Simulation summary

- gaseous LaHEt2⁺, doublet, rearranged, cation of: diethylhydridolanthanum: ωB97X-D3(BJ) Hirshfeld charge on the La atom 0.95 e, Hirshfeld spin population on the La atom 0.12
- gaseous La(SiH3)Cl2⁻, doublet, anion of: dichloro(silyl)lanthanum: ωB97X-D3(BJ) Hirshfeld charge on the La atom 0.27 e, Hirshfeld charge on the silyl ligand -0.45 e, Hirshfeld charge on each Cl atom -0.41 e, Hirshfeld spin population on the La atom 0.93, Hirshfeld spin population on the silyl ligand 0.04, Hirshfeld spin population on each Cl atom 0.02
- gaseous LaH(NHMe)2⁻, doublet, anion of: hydridobis(methylamido)lanthanum: ωB97X-D3(BJ) Hirshfeld charge on the La atom 0.09 e, Hirshfeld charge on the lone H on the central La -0.33 e, Hirshfeld charge on each methylamido ligand -0.38 e, Hirshfeld spin population on the La atom 0.93, Hirshfeld spin population on the lone H on the central La 0.01, Hirshfeld spin population on each methylamido ligand 0.03
- gaseous La(OMe), name: methoxolanthanum: ωB97X-D3(BJ) Hirshfeld charge on the La atom 0.28 e, Hirshfeld charge on the methoxo ligand -0.28 e
- gaseous La(SH)3⁺, doublet, cation of: tris(sulfanyl)lanthanum: ωB97X-D3(BJ) Hirshfeld charge on the La atom 1.08 e, least positive Hirshfeld charge on one sulfanyl ligand -0.14 e, most positive Hirshfeld charge on one sulfanyl ligand 0.03 e, Hirshfeld spin population on the La atom 0.01, lowest Hirshfeld spin population on one sulfanyl ligand 0.00, highest Hirshfeld spin population on one sulfanyl ligand 0.48
- gaseous LaHEt2⁻, doublet, anion of: diethylhydridolanthanum: ωB97X-D3(BJ) Hirshfeld charge on the La atom 0.13 e, Hirshfeld charge on the lone H on the central La -0.32 e, Hirshfeld charge on each ethyl ligand -0.39 e, Hirshfeld spin population on the La atom 0.85, Hirshfeld spin population on the lone H on the central La 0.01, Hirshfeld spin population on each ethyl ligand 0.07
- gaseous LaH⁺, doublet, cation of: lanthanum monohydride: ωB97X-D3(BJ) Hirshfeld charge on the La atom 1.22 e, Hirshfeld charge on the H atom -0.22 e, Hirshfeld spin population on the La atom 1.00, Hirshfeld spin population on the H atom 0.00
- gaseous LaCl2, name: lanthanum dichloride: ωB97X-D3(BJ) Hirshfeld charge on the La atom 0.64 e, Hirshfeld charge on each Cl atom -0.32 e, Hirshfeld spin population on the La atom 0.97, Hirshfeld spin population on each Cl atom 0.02
- gaseous LaOCl⁺, doublet, cation of: chlorooxolanthanum: ωB97X-D3(BJ) Hirshfeld charge on the La atom 1.45 e, Hirshfeld charge on the O atom -0.26 e, Hirshfeld charge on the Cl atom -0.19 e, Hirshfeld spin population on the La atom 0.04, Hirshfeld spin population on the O atom 0.94, Hirshfeld spin population on the Cl atom 0.02
- gaseous LaCl2(SMe)⁺, doublet, rearranged, cation of: dichloro(methanethiolato)lanthanum: ωB97X-D3(BJ) Hirshfeld charge on the La atom 1.10 e, Hirshfeld charge on each Cl atom -0.23 e, Hirshfeld spin population on the La atom 0.03, Hirshfeld spin population on each Cl atom 0.01
- gaseous LaOCl, name: chlorooxolanthanum: ωB97X-D3(BJ) Hirshfeld charge on the La atom 1.00 e, Hirshfeld charge on the O atom -0.61 e, Hirshfeld charge on the Cl atom -0.39 e
- gaseous LaCp2⁻, singlet, anion of: bis(cyclopentadienyl)lanthanum: ωB97X-D3(BJ) (remark: a ground state's spin is unsure) Hirshfeld charge on the La atom -0.07 e, Hirshfeld charge on each cyclopentadienyl ligand -0.46 e
- gaseous LaBr2⁻, singlet, anion of: lanthanum dibromide: ωB97X-D3(BJ) Hirshfeld charge on the La atom -0.17 e, Hirshfeld charge on each Br atom -0.42 e
- gaseous La(iPr-fmd)⁺, doublet, rearranged, cation of: (N,N'-diisopropylformamidinato)lanthanum: ωB97X-D3(BJ) Hirshfeld charge on the La atom 0.82 e, Hirshfeld spin population on the La atom 0.90
- gaseous La(NH2)3⁺, doublet, cation of: triamidolanthanum: ωB97X-D3(BJ) Hirshfeld charge on the La atom 1.24 e, least positive Hirshfeld charge on one amido ligand -0.21 e, most positive Hirshfeld charge on one amido ligand -0.01 e, Hirshfeld spin population on the La atom -0.02, lowest Hirshfeld spin population on one amido ligand 0.00, highest Hirshfeld spin population on one amido ligand 0.52
- gaseous LaCl2(NCO), name: dichloro(isocyanato)lanthanum: ωB97X-D3(BJ) Hirshfeld charge on the La atom 1.08 e, Hirshfeld charge on each Cl atom -0.33 e, Hirshfeld charge on the isocyanato ligand -0.42 e